InGaZnO4 in a low-density amorphous state at 5.53 g/cm³, In atom (bonded to 6 O at 2.08 to 2.35 Å), pristine, quenched model 3
functional: r2SCAN with semicore states
remark: such values missed their lab check, which had only other elements; a learned potential made the glass; the sign means little, as η is near 1
¹¹⁵In nuclear quadrupole coupling constant (C_Q): -153 MHz

Rh(acac)3* + O* → Rh(CH3C(O)CHC(CH2)O)(acac)2* + OH* on Rh(111), acac: acetylacetonate
functional: r2SCAN+rVV10//rev-vdW-DF2
remark: this method puts whole depositions too far uphill; the slab's lower magnetic state isn't used
ΔE_rxn (species adsorbed separately): -1.26 eV

As-doped 4H-SiC (P6₃mc, 3.0×10²¹ cm⁻³, 6.25% of Si sites substituted), dopants: neutral and periodic, site: quasi-cubic, neighbors: 4 C, lattice: undoped r2SCAN, site symmetry: 3m, SOC: off
functional: TASK on r2SCAN geometries
remark: not checked against measurements; another form is close in energy, and other methods may prefer it
dopant-induced VB edge shift (host-core reference): -0.089 eV
retained spectral weight at the valence band maximum (VBM): 97 %
As contribution to the valence band maximum: 0.8 %
change in CBM energy due to doping, with the host atom cores as reference: -0.191 eV
Bloch character retained by the conduction band edge: 98 %
projection of the CBM state onto As: 9.7 %

bond scission of adsorbed W(CO)6 that gives W(CO)5* and CO* on Si-terminated WSi2(112) with the tetragonal crystal structure
functional: optB88-vdW//rev-vdW-DF2
remark: the same calculation in rev-vdW-DF2 missed its lab check; the barrier may be far too high, as the path may not begin at the reactant's lowest pose
E_TS − E_IS, with the adsorbed reactant as initial state: 0.37 eV
E_a,app (from the gas-phase reactant): -0.48 eV

Mo3B2 (space group P4/mbm), cell and coordinates from the r²SCAN meta-GGA
functional: HSE06 + Boltzmann transport with a constant mean free path
remark: not checked against measurements
transverse orbital magnetoresistance ratio averaged over three axes for field times mean free path of 100 T nm: 1.7 %
transverse orbital magnetoresistance ratio averaged over three axes for field times mean free path of 1000 T nm: 34 %
orbital magnetoresistance with field parallel to current (average of three axes, B times mean free path = 100 T nm): 0.72 %
orbital magnetoresistance with field parallel to current (average of three axes, B times mean free path = 1000 T nm): 12 %

rocksalt SrO/BaO (110) superlattice, 3 and 1 cation planes in turn, stress-free, space group Pmmm
functional: DFT (PBEsol)
remark: not checked against measurements
lowest Γ-point optical phonon frequency (16-atom cell, no LO-TO splitting): 61 1/cm
highest Γ-point optical phonon frequency (16-atom cell, without LO-TO splitting): 411 1/cm

Nb5Pd4P4 (space group I4/m), r2SCAN structure
functional: LAK
⟨v_F⟩: 3.31 ×10⁵ m/s

α-cristobalite SiO2(101) with 4.9 single silanols per nm², etch step (*NH)3SiF + HF(g) + H2O(g) → (*NH)2SiF2 + *NH2 + H2O(g) (HF breaking the Si-N back bond, with H2O as the proton's relay; NH in place of three of the site's O neighbours), 1.63 nm² cell
functional: transition-state theory on ωB97M-V//r2SCAN+rVV10 with a CCSD(T) cluster correction
remark: r2SCAN+rVV10 missed its lab check on barriers; a lower path may exist
log10 of the rate constant (s⁻¹) from the adsorbed state at 25 °C: -12.4
log10 of the rate constant (s⁻¹) from the adsorbed state at 250 °C: -2.2
log10 of the rate constant (s⁻¹) from the adsorbed state at 600 °C: 3.1

hydroxylated monoclinic ZrO2(-111), with 4.5 bridging OH per nm², N atom (in C12H33HfN4; bonded to 2 C and Hf, and to Zr of the surface) of reacted Hf(NEtMe)4 (turned into C12H33HfN4 (with H from the slab, on O and Zr)), coverage 0.75 per nm²
functional: r2SCAN ΔSCF on r2SCAN+rVV10 geometries
remark: its lab check passed, but had no case like this; other products may be lower
N 1s BE (vs. E_vac of the adsorbate-free surface, one-point calibration to experiment): 402.52 eV

2×1 reconstruction of the clean Si(001) surface, reaction AsH3(g) → AsH2* + H* (dissociative adsorption) at the two atoms of one dimer (bare Ge and bare Ge), 2.36 nm² slab cell
functional: transition-state theory on rev-vdW-DF2//r2SCAN+rVV10
remark: r2SCAN+rVV10 missed its lab check on barriers; the adsorbed state is at another site
log10 of the rate constant in s⁻¹ from the adsorbed state at 400 °C: 6.9
log10 of the rate constant in s⁻¹ from the adsorbed state at 600 °C: 8.2
log10 of the rate constant in s⁻¹ from the adsorbed state at 800 °C: 9.0
log10 of the rate constant in s⁻¹ from the adsorbed state at 1000 °C: 9.6

a free-standing (001) film of 8 cation layers cut from tetragonal (P42/nmc) HfO2, indexed on a 3.6 × 3.6 × 5.2 Å cell, in-plane lattice relaxed, with areas as cut, bare
functional: HSE06 on r2SCAN+rVV10 geometries
remark: not checked against measurements; the film left that phase as it relaxed, and what it became depends on the search
surface excess energy per unit area relative to the parent crystal, averaged over both sides: 0.768 J/m^2
ΔE_tot w.r.t. the bulk P21/c phase: 307.1 meV per cation
magnitude of the vacuum-level offset between the two faces: 0.00 eV

C-covered hcp Ru(10-10), 7.6 C atoms nm⁻², random deposition followed by annealing, mean of 2 samples, cut with its top layer 0.78 Å above the next, 92 Å² surface cell
functional: DFT (r2SCAN)
mean Ru–C bond distance across the interface between added atoms and substrate: 2.00 Å

tetragonal (P42/nmc) HfO2 with Lu on 18.8% of the cation sites and compensating vacancies on 4.69% of the O sites, stress-free, one quasi-random Hf26Lu6O61 cell
functional: DFT (r2SCAN)
remark: the same calculation in r2SCAN+rVV10 missed its lab check; the tetragonal cell is distorted, and is tetragonal only on average; nearer to cubic than to tetragonal
tr(ε^S)/3 (static, relative): 27.9
lowest eigenvalue of the clamped static dielectric tensor: 24.1
intermediate principal clamped static permittivity ε^S: 29.4
maximum principal value of the clamped static dielectric tensor (constant strain): 30.1

O vacancy close to the GaN(0001)/Al2O3 interface, 3.6 Å into amorphous Al2O3 from interface 1 (Ga face, (0001), of GaN), site bonded to 3 Al
functional: hybrid DFT (HSE06)
remark: one site in one model; a lower structure may be missing; this method missed its lab check
E(+2/0) − E_V, with E_V of GaN: 2.65 eV
conduction band minimum of GaN minus the (+2/0) charge transition level: 0.56 eV
ε(+2/0) − E_VBM, a-Al2O3: 3.45 eV
(+2/0) charge transition level below the CBM of amorphous Al2O3: 1.98 eV

Ru(PF3)4* dissociation to Ru(PF3)3* + PF3* on RuAl(100)-Al
functional: rev-vdW-DF2
remark: this method puts whole depositions too far uphill; an adsorbate has partly split
ΔE_rxn (species adsorbed separately): -2.14 eV

wurtzite CoO(0001) with 5.7 bridging OH per nm² (a model of cobalt's native oxide), reaction O-H* + Ru(tmm)(CO)3 → O-Ru(CO)3(tmm·H)* (Ru(tmm)(CO)3 = tricarbonyl(trimethylenemethane)ruthenium), 1.40 nm² cell, gas at 10 Pa
functional: transition-state theory on rev-vdW-DF2//r2SCAN+rVV10
remark: this method missed its lab check on sticking probabilities; the saddle may be that of another motion; this method nearly closes the oxide's gap; with estimated vibrations
Arrhenius activation energy of the reaction from the adsorbed state at 250 °C: 0.85 eV
log10(k/s⁻¹) from the adsorbed state at 250 °C: 4.2
common logarithm of the rate coefficient for the reverse process (per second) at 250 °C: 5.8
log10 of the one-way (forward) rate per site in s⁻¹ at 250 °C, with no reverse reaction: -5.5

PSG with a cation fraction P/(P + Si) of 1/9 (model Si32P4O74), reaction P=O + HF → P(F)-OH of one molecule with one P=O bond, at one 1.46 Å bond picked as typical, with the attacked P bonded to 4 O, and the double bond's O to 1 P, in the product
functional: r2SCAN+rVV10
remark: the glass is a bond-switching model
QTAIM charge of the attacked P center: 3.82 e
double-bond O Bader charge: -1.40 e
Bader charge on the F atom of the molecule: -0.83 e
Bader charge on the transferred H atom: 0.66 e

reaction SiF* → F* + Si* on Ni/Si-terminated NiSi(010) (axes b < a < c)
functional: rev-vdW-DF2
remark: this method missed its lab check
E_TS − E_IS, with the adsorbed reactant as initial state: 0.77 eV

amorphous multicomponent oxide with In, Ga and Zn cations in a mole ratio of 2:1:1, O atom (bonded to 3 In and 1 Ga; 3.29 Å from the defect) at an O vacancy holding two H (charge +2; as one H on metal and a hydroxyl; the missing O was bonded to 3 In and 1 Zn; nearest metals Zn at 1.8 Å, In at 2.1 Å, In at 2.4 Å, In at 2.4 Å and Ga at 3.8 Å)
functional: DFT (r2SCAN)
remark: such values missed their lab check; a learned potential made the glass
C_Q(¹⁷O): -3.46 MHz
EFG asymmetry parameter η: 0.51

interstitial H near the interface of Si4O5N2 on Si(001), 8.2 Å into the Si from interface 2, bonded to 2 Si at charge +1, bonded to 1 Si at charge -1, Fermi level at the VBM of Si, against H2 molecules
functional: hybrid DFT (HSE06)
remark: one site in one model; not checked against measurements
formation energy, charge state +1: 0.79 eV
formation energy, charge state 0: 1.70 eV
formation energy, charge state -1: 2.46 eV

diamond-cubic germanium, Ru on a lattice site, at the measured lattice, charge 0, atom: Ge with 1 Ru at 2.37 Å and 3 Ge at 2.46 to 2.47 Å, 2.4 Å from the defect
functional: DFT (r2SCAN)
net Bader charge on Ge in the ground state: 0.08 e
Δq_Bader(Ge) relative to the pristine bulk: 0.08 e

aqueous cleavage of the Sn-O bond of Sn(OH)3-OZn(OH)(H2O)2 (a cluster model of an oxide of In, Ga, Zn or Sn, such as IGZO or ITO) by HF, 3 additional explicit water molecules, 1 M etchant, pathway in which the metal first binds the incoming group
functional: ωB97M-V/SMD//B3LYP-D4
remark: this method missed its lab check; the change with temperature is unreliable; the metal has fewer neighbors than in many solids, so may react far more easily than its film; the metal may hold too few waters; ωB97M-V's barriers on metals are below measured ones; forms with a further bridge, which can be much lower, were left out
ΔG‡ at 80 °C (maximum rise in G from the reactants or any prior minimum): 63.0 kJ/mol
per-bond log10 TST rate (rate in s⁻¹) for 1 M etchant at T = 80 °C: 3.6

amorphous In-Ga mixed oxide with a molar In-to-Ga ratio of 3:1, O atom (bonded to 3 In and 1 Ga; 3.80 Å from the defect) at an O vacancy (charge 0; the missing O was bonded to 3 In; nearest metals In at 1.7 Å, In at 2.0 Å, In at 2.1 Å, In at 3.7 Å and In at 3.7 Å)
functional: DFT (r2SCAN)
remark: not checked against measurements; a learned potential made the glass; the structure isn't a minimum in HSE06; it may ionize in a larger cell; with the core hole its sign may differ
O 1s XPS binding energy shift (initial-state approximation) referenced to the mean of all O sites in the defect-free film: 0.16 eV
initial-state contribution to the O 1s binding energy shift, referenced to the same atom with no defect present: 0.01 eV

Ia-3 phase of In2O3 with hydrogen incorporated at 2.08% of its oxygen sites (9.5×10²⁰ dopants per cm³), neutral dopants in a periodic supercell, undoped r2SCAN lattice parameters, without SOC
functional: HSE06 on r2SCAN geometries
remark: not checked against measurements
free electrons per dopant: 1
theoretical intrinsic band gap of the host material: 2.587 eV

bare TiN(100), reaction [C4H9S]* + MoCl5 → Cl* + [C4H9S]MoCl4* at a full inhibitor layer of butanethiol (bound by BuSH → C4H9S* + ½ H2; 5.6 per nm²), 1.78 nm² cell, gas at 10 Pa
functional: transition-state theory on optB88-vdW//r2SCAN+rVV10
remark: not checked against measurements; from a constrained structure, not a true saddle; the adsorbed precursor is ionized, so this holds only at about one per cell; the reference layer relaxed to a lower form; the top may be a constrained point on the way into the layer; with estimated vibrations
Arrhenius activation energy of the reaction from the adsorbed state at 400 °C: 2.20 eV
log10(k/s⁻¹) from the adsorbed state at 400 °C: -5.2
log10 of the one-way (forward) rate per site in s⁻¹ at 400 °C, with no reverse reaction: -11.8

gas-phase fragmentation of the W(CO)4(PF3)⁻ anion to W(CO)4⁻ and neutral PF3
functional: ωB97M-V//ωB97X-D3(BJ)
remark: not checked against measurements
fragmentation energy at 0 K: 2.16 eV

the gas-phase reaction CH3C(O)CHCCH2 → CH2CCHCO + CH3
functional: RPBE//PBE0-D3(BJ)
remark: not checked against measurements
molar reaction enthalpy at 298 K: 315.7 kJ/mol

freestanding (110)-oriented film of TiO2 in the α-PbO2 structure (Pbcn, 6 cation layers thick), indexing cell: 4.5 × 5.5 × 4.9 Å, adsorbates: none
functional: one-shot HSE06 on r2SCAN+rVV10 orbitals and geometries
remark: not checked against measurements; these methods wrongly put other TiO2 phases below rutile
ΔE vs. bulk rutile (P42/mnm): 175.4 meV per cation
energy of the parent bulk crystal relative to bulk rutile (P42/mnm): -8.7 meV per cation

Cd/1H-WSe2 monolayer with one upper-face Se monovacancy (one Cd atom, no substrate)
functional: rev-vdW-DF2 on r2SCAN+rVV10 geometries
remark: not checked against measurements
energy barrier for penetration through the sheet from above, measured from the landing site: 5.20 eV
permeation barrier through the sheet from the lower side, relative to the adsorption site where the atom lands: 5.52 eV

gas-phase dissociative ionization e⁻ + In(MeCp) → In⁺ + MeCp + 2 e⁻
functional: ωB97M-V//ωB97X-D3(BJ)
remark: not checked against measurements
thermochemical threshold at 0 K: 8.80 eV

AlN(10-10) with NH2 on every surface Al and H on every surface N, one per atom, reaction N-H* + MgCp2 → N-Mg(C5H5)* + CpH (first ligand exchange), 0.93 nm² slab cell
functional: r2SCAN+rVV10
remark: not checked against measurements
adsorption energy before reaction (negative if bound): -1.12 eV
E_rxn (separated products vs. separated reactants): 0.20 eV
ΔE_rxn from the separated reactants to the separated products, at the most favourable site found: -0.18 eV
reaction energy from separated reactants to adsorbed products, before desorption: -0.25 eV
E_des of the gaseous product: 0.45 eV

Ba-doped, O-deficient tetragonal Hf0.75Zr0.25O2 (P42/nmc) with Ba on 3.12% of cation sites and compensating vacancies on 1.56% of O sites, cell and ions relaxed to zero stress, single Hf23Zr8BaO63 SQS cell
functional: r2SCAN+rVV10
remark: this method missed its lab check; the tetragonal cell is distorted, and is tetragonal only on average
tr(ε^S)/3 (static, relative): 35.2
lowest eigenvalue of the clamped static dielectric tensor: 29.0
intermediate principal clamped static permittivity ε^S: 30.4
maximum principal value of the clamped static dielectric tensor (constant strain): 46.2